Simulation summary

harmonic transition-state theory on r²SCAN+rVV10//rev-vdW-DF2 gives the reaction SiH3Cl* → SiH3* + Cl* on Si-terminated ZrSi2(021) (axes c < a < b) (remark: the same calculation in rev-vdW-DF2 missed its lab check on barriers; DFT didn't follow the whole path) a log10(kf/s⁻¹) at 200 °C of 10.6, a log10(kf/s⁻¹) at 300 °C of 10.8, a log10(kf/s⁻¹) at 400 °C of 11.0, a log10 kb (s⁻¹ per site, unit coverages) at 300 °C of -3.6 and a log10 of the reaction probability per gas-surface collision at 300 °C of -1.0.

harmonic transition-state theory on RPBE//rev-vdW-DF2 gives CCO(ads) → C2(ads) + O(ads) on Rh(111) at an O precoverage of 7.9 nm⁻² (A = 1.01 nm²) (remark: the layer rearranges into a higher form than its reference, and a lower one may exist; the search may have missed a lower arrangement of the layer) a log10(kf/s⁻¹) at 200 °C of -30.5, a log10(kf/s⁻¹) at 300 °C of -23.2, a log10(kf/s⁻¹) at 400 °C of -18.0 and a log10 kb (s⁻¹ per site, unit coverages) at 300 °C of 6.2.

harmonic transition-state theory on RPBE//rev-vdW-DF2 gives loss of one H atom from adsorbed CNH2 to the surface, forming CNH* and H*, on Si-terminated CoSi2(111) a log10(kf/s⁻¹) at 200 °C of 1.8, a log10(kf/s⁻¹) at 300 °C of 3.7, a log10(kf/s⁻¹) at 400 °C of 5.1 and a log10 kb (s⁻¹ per site, unit coverages) at 300 °C of 1.7.

harmonic transition-state theory on r²SCAN+rVV10//rev-vdW-DF2 predicts that the dissociation step *CCCCC → *CCC + *C2 on the (10-15) facet of Ru (remark: the same calculation in rev-vdW-DF2 missed its lab check on barriers) has a log10(kf/s⁻¹) at 200 °C of 5.8, a log10(kf/s⁻¹) at 300 °C of 7.2, a log10(kf/s⁻¹) at 400 °C of 8.1 and a log10 kb (s⁻¹ per site, unit coverages) at 300 °C of -1.7.

harmonic transition-state theory on r²SCAN+rVV10//rev-vdW-DF2 gives SiBrN(CH3)2* → N(CH3)2* + SiBr* on Si-terminated C54-TiSi2(111) (remark: the same calculation in rev-vdW-DF2 missed its lab check on barriers) a log10(kf/s⁻¹) at 200 °C of 6.2, a log10(kf/s⁻¹) at 300 °C of 7.3 and a log10(kf/s⁻¹) at 400 °C of 8.1.

harmonic transition-state theory on optB88-vdW//rev-vdW-DF2 gives *CCHO + *O → *CCO + *OH on Mo(111) (remark: the same calculation in rev-vdW-DF2 missed its lab check on barriers) a log10 k_fwd (s⁻¹ per site, unit coverages) at 200 °C of -0.8, a log10 k_fwd (s⁻¹ per site, unit coverages) at 300 °C of 1.6, a log10 k_fwd (s⁻¹ per site, unit coverages) at 400 °C of 3.2 and a log10 kb (s⁻¹ per site, unit coverages) at 300 °C of 4.6.

harmonic transition-state theory on optB88-vdW//rev-vdW-DF2 predicts that the reaction IrCl(CO)3* + AlCl2* → Ir(CO)3* + AlCl3* on the Al/Ir-terminated IrAl(110) surface (remark: the same calculation in rev-vdW-DF2 missed its lab check on barriers; only an estimate, as no saddle converged) has a log10 k_fwd (s⁻¹ per site, unit coverages) at 200 °C of 13.0, a log10 k_fwd (s⁻¹ per site, unit coverages) at 300 °C of 13.1, a log10 k_fwd (s⁻¹ per site, unit coverages) at 400 °C of 13.1 and a log10 kb (s⁻¹ per site, unit coverages) at 300 °C of 7.1.

harmonic transition-state theory on r²SCAN+rVV10//rev-vdW-DF2 gives the elementary step MoBr4* + SiH3* → MoBr3* + SiH3Br* on Si-terminated tetragonal MoSi2(112) (remark: the same calculation in rev-vdW-DF2 missed its lab check on barriers; only an estimate, as no saddle converged) a log10 k_fwd (s⁻¹ per site, unit coverages) at 200 °C of 7.8, a log10 k_fwd (s⁻¹ per site, unit coverages) at 300 °C of 8.4, a log10 k_fwd (s⁻¹ per site, unit coverages) at 400 °C of 8.8 and a log10 kb (s⁻¹ per site, unit coverages) at 300 °C of 2.2.